When the short-circuited Pt/BaTiO3/Pt heterostructure (tetragonal P4mm film, all layers (001)-oriented) (9 cation planes thick, ending in BaO, fcc Pt strained to fit the film, abrupt single-domain model) is calculated with r²SCAN+rVV10 (remark: not checked against measurements; the film is so thin that its interfaces distort its middle), the out-of-plane electric field in the film (negative if it opposes the polarization) is 1.6 MV/cm.
When a short-circuited capacitor of tetragonal P4mm BaTiO3(001) with O-terminated RuO2(110) electrodes (11 cation planes thick, ending in TiO2, rutile RuO2 strained to fit the film, abrupt single-domain model) is calculated with PBEsol on r²SCAN+rVV10 geometries (remark: not checked against measurements; sensitive to spin), the out-of-plane electric field in the film (negative if it opposes the polarization) is -0.2 MV/cm.
We ran r²SCAN+rVV10 on the short-circuited MoN(0001)/Pca2_1-Hf0.5Zr0.5O2(111)/MoN(0001) heterostructure with each electrode terminated by its Mo plane (6 cation planes thick, ordered alloy, NiAs-type MoN strained to fit the film, abrupt single-domain model, polarization counted from cubic fluorite) (remark: not checked against measurements; the electrode is strained by up to 5.4%) and found that its out-of-plane electric field in the film (negative if it opposes the polarization) is -1.8 MV/cm.
We ran RPBE on r²SCAN+rVV10 geometries on an orthorhombic (Pca2_1) Hf0.5Zr0.5O2(001) ferroelectric capacitor with Mo(110) electrodes at zero bias (8 cation planes thick, ordered alloy, bcc Mo strained to fit the film, abrupt single-domain model, polarization counted from cubic fluorite, with 1/6 O added for each outermost cation at its top interface, polarized away from the top interface) (remark: not checked against measurements) and found that its out-of-plane electric field in the film (negative if it opposes the polarization) is 0.4 MV/cm.
We ran TASK on r²SCAN+rVV10 geometries on a shorted capacitor of polar (Pca21) Hf0.5Zr0.5O2 (001) between W(110) electrodes (8 cation planes thick, ordered alloy, at -1% biaxial strain, bcc W strained to fit the film, abrupt single-domain model, polarization counted from cubic fluorite) (remark: not checked against measurements) and found that its out-of-plane electric field in the film (negative if it opposes the polarization) is 1.4 MV/cm.
We ran r²SCAN+rVV10 on a shorted SrRuO3(001)/BaTiO3(001)/SrRuO3(001) MFM stack (tetragonal P4mm ferroelectric, SrO electrode termination) (9 cation planes thick, ending in TiO2, cubic perovskite SrRuO3 strained to fit the film, abrupt single-domain model, polarity named as it started) (remark: not checked against measurements; the film is so thin that its interfaces distort its middle; the film lost most of its polarization as it relaxed) and found that its out-of-plane electric field in the film (negative if it opposes the polarization) is -0.5 MV/cm.
When the NbN/Al0.75Y0.25N/NbN stack in short circuit ((0001)-oriented wurtzite film, Nb-terminated (111) electrodes) (8 cation planes thick, ordered alloy with zigzag chains of the rarer cation, rock-salt NbN strained to fit the film, abrupt single-domain model) is calculated with TASK on r²SCAN+rVV10 geometries (remark: not checked against measurements; the electrode is strained by up to 7.4%; an electrode reconstructed), the out-of-plane electric field in the film (negative if it opposes the polarization) is 1.7 MV/cm.
When a short-circuited RhAl(110)/HfO2(001)/RhAl(110) capacitor with a ferroelectric Pca2_1 film (8 cation planes thick, CsCl-type RhAl strained to fit the film, abrupt single-domain model, polarization counted from cubic fluorite) is calculated with TASK on r²SCAN+rVV10 geometries (remark: not checked against measurements), the out-of-plane electric field in the film (negative if it opposes the polarization) is 2.5 MV/cm.
When a shorted capacitor of tetragonal (P4mm) BaTiO3 (001) between Rh-ended RhAl(001) electrodes (17 cation planes thick, ending in TiO2, CsCl-type RhAl strained to fit the film, abrupt single-domain model) is calculated with TASK on r²SCAN+rVV10 geometries (remark: not checked against measurements; the electrode is strained by up to 5.7%; carriers spilled into the film in r2SCAN+rVV10, so barriers and fields reflect a pinned band edge, not the interface), the out-of-plane electric field in the film (negative if it opposes the polarization) is -1.9 MV/cm.
When a shorted capacitor of wurtzite Al0.67Sc0.33N (0001) between Al(111) electrodes (8 cation planes thick, ordered alloy with zigzag chains of the rarer cation, fcc Al strained to fit the film, abrupt single-domain model, with 1/3 N removed for each outermost cation at its top interface, polarized away from the top interface) is calculated with PBEsol on r²SCAN+rVV10 geometries (remark: not checked against measurements), the out-of-plane electric field in the film (negative if it opposes the polarization) is 1.7 MV/cm.
We ran RPBE on r²SCAN+rVV10 geometries on a shorted capacitor of tetragonal (P4mm) BaTiO3 (001) between Cr(001) electrodes (17 cation planes thick, ending in TiO2, bcc Cr strained to fit the film, abrupt single-domain model) (remark: not checked against measurements; sensitive to spin; carriers spilled into the film in r2SCAN+rVV10, so barriers and fields reflect a pinned band edge, not the interface) and found that its out-of-plane electric field in the film (negative if it opposes the polarization) is -1.9 MV/cm.
When the CoSi2/GaN/CoSi2 stack in short circuit ((0001)-oriented wurtzite film, Si-terminated (111) electrodes) (8 cation planes thick, fluorite-type CoSi2 strained to fit the film, abrupt single-domain model) is calculated with RPBE on r²SCAN+rVV10 geometries (remark: not checked against measurements; an electrode reconstructed; a band edge is near the Fermi level in r2SCAN+rVV10, so carriers may spill into the film), the out-of-plane electric field in the film (negative if it opposes the polarization) is 4.6 MV/cm.